Calculated properties

Crystal & Space group & Case & measured & Theory & Remark & Result \\
\hline
Ga2Zn3Ge3N8 & P-4, no. 81 & neutral gallium-site vacancy (site 1 of 2), 32-atom cell & - & TM & - & cell spin magnetic moment 3 Bohr magnetons; largest on-site spin moment 0.449 Bohr magnetons \\
CaF2 & P-62m & - & CaF2 (Fm-3m): band gap = 11.6 eV (band edge from absorption shoulder above the 11.2 eV exciton peak, VUV optical spectroscopy) & AK13 & - & calculated maximum gap around the Fermi energy 8.595 eV; calculated HOMO-LUMO gap 8.595 eV \\
Ru3Mo2W & P-6m2, no. 187 & - & - & DFT (PBEsol) & - & cell volume per atom 14.4 Å³ per atom \\
CuCaF5 & C2/c, no. 15 & oxygen incorporated on the fluorine sublattice (site 1 of 3), 10% O & - & HSE06 hybrid DFT & not the ground state & calculated maximum gap around the Fermi energy 4.334 eV; calculated HOMO-LUMO gap 2.573 eV; cell spin magnetic moment 5 Bohr magnetons; largest on-site spin moment 1.297 Bohr magnetons \\
SnSc3O & P4/mbm, no. 127 & (1 0 1)-oriented surface, 12.7 Å film & - & BEEF-vdW & - & vacuum work function 3.20 eV \\
Ni5AuSn2 & Ama2 & neutral Au vacancy, 48-atom cell, from the pure elements & - & r2SCAN meta-GGA & - & formation energy E_f 0.09 eV \\
Sn3Ge4Si5 & Cm & neutral Si vacancy (next to 1 Ge and 3 Sn), 24-atom cell & - & DFT (PBEsol) & - & density of states within about 0.4 eV of the Fermi energy 0.217 states/eV per atom \\
Ge2N2O & Cm, no. 8 & tantalum incorporated on the germanium sublattice, 1 in 12 & - & HSE06 hybrid DFT & doubtful: it includes the strain energy of another functional's geometry & substitution energy -0.66 eV \\
TaHfS2Te2 & P3m1, no. 156 & fluorine incorporated on the sulfur sublattice (next to 3 Ta), 1 in 8 & - & r2SCAN+rVV10 & doubtful: a reported test of magnetic order or of stability may not show what is said of it & density of states within about 0.4 eV of the Fermi energy 0.364 states/eV per atom \\
SrH2O2 & Pnma & Sc substituting for Sr, 1 in 8 & - & r2SCAN meta-GGA & - & cell spin magnetic moment 1 Bohr magnetons; largest on-site spin moment 0.036 Bohr magnetons \\
Ba2PtPdGa6 & R-3m & (11-20) surface, 13.1 Å film & - & r2SCAN+SOC & doubtful: the cells may differ in a second way, such as a distortion that only some of them made, so their differences needn't come from the stated change & density of states within about 0.2 eV of the Fermi energy 0.306 states/eV per atom \\
Pt2S3 & R-3m & Cu substituting for Pt (3-fold site), 1 in 12 & - & HISS & - & density of states within about 0.4 eV of the Fermi energy 0.165 states/eV per atom \\
InLa2Ge & Amm2, no. 38 & - & - & PET-OMat-S (machine-learned potential) & - & min. optical phonon freq. at Γ (imag. as negative) 72.09 cm⁻¹ \\
TaTi2Sb & P4/mmm, no. 123 & - & - & SevenNet-0 (machine-learned potential) & - & heat of formation -0.27 eV/atom \\
SnPd6Nb & P4/mmm, no. 123 & - & - & r2SCAN meta-GGA & - & a 3.969 Å; lattice constant c 7.984 Å \\
AgCsTeCl6 & P312, no. 149 & - & - & optPBE-vdW & doubtful: it includes the strain energy of another functional's geometry & heat of formation -1.07 eV/atom \\
NaBH3 & P-1 & (100) surface, 14.3 Å film & - & DFT (PBEsol) & doubtful: a missing or small moment may come from starting with too little spin, or none & vacuum work function 4.09 eV \\
Sn2Pb6Te5S3 & Cm, no. 8 & - & - & HSE06 hybrid DFT & - & calculated band gap Eg 0.64 eV \\
WMg3N3 & Cmcm, no. 63 & (0 0 1)-oriented surface, 4.4 Å film & - & r2SCAN+D3(BJ)-ATM+SOC & - & EA 2.71 eV \\
Ni2TiHf3Si4 & Amm2, no. 38 & - & - & DFT (PBEsol) & - & cell volume per atom 14.9 Å³ per atom \\
arsenic dioxide & Pnma, no. 62 & 2D form, 1 layer & - & HSEsol & - & EA 4.47 eV \\
La5As4Bi & I4/mmm & - & - & rev-vdW-DF2 & doubtful: it includes the strain energy of another functional's geometry & heat of formation -1.45 eV/atom \\
TiWO4 & P21212, no. 18 & (1 0 0)-oriented surface, 9.3 Å film & - & PBEsol+DMFT & - & largest long-lived d-shell local moment in the paramagnetic state 0.094 Bohr magnetons; instantaneous d-shell moment (maximum over sites) 1.241 Bohr magnetons \\
Al7InP5As3 & Cm, no. 8 & neutral copper at an interstitial site, 32-atom cell & - & HSE06 hybrid DFT & - & calculated maximum gap around the Fermi energy 1.791 eV; calculated HOMO-LUMO gap 0.000 eV \\
rock-salt tantalum(IV) carbide & Fm-3m, no. 225 & cadmium incorporated on the tantalum sublattice, 1 in 27 & - & r2SCAN meta-GGA & - & density of states within about 0.4 eV of the Fermi energy 0.270 states/eV per atom \\
Zr3Te2 & I4/mmm & - & - & rVV10 & - & density of states within about 0.4 eV of the Fermi energy 0.793 states/eV per atom \\
Cu2NiCo3 & P-6m2, no. 187 & - & - & PET-OMat-S (machine-learned potential) & - & cell volume per atom 11.1 Å³ per atom \\
YAuBi2 & P4/nmm & (100) surface, 9.2 Å film & - & HSE06 hybrid DFT & - & vacuum work function 3.88 eV \\
CuPd3Fe & Cmcm, no. 63 & - & - & DFT (PBEsol) & - & density of states within about 0.2 eV of the Fermi energy 0.553 states/eV per atom; spin polarisation near the Fermi level -43.46 %; largest on-site spin moment 3.237 Bohr magnetons \\
In7GaAs5Sb3 & R3m & - & - & r2SCAN meta-GGA & - & a 4.401 Å; lattice constant c 86.39 Å \\
TeS2 & C2 & - & - & HSE06+D3(BJ) & - & calculated maximum gap around the Fermi energy 1.888 eV; calculated HOMO-LUMO gap 1.888 eV \\
Ru3Nb & I4/mmm, no. 139 & (1 0 0)-oriented surface, 5.8 Å film & - & DFT-LDA & - & vacuum work function 4.89 eV \\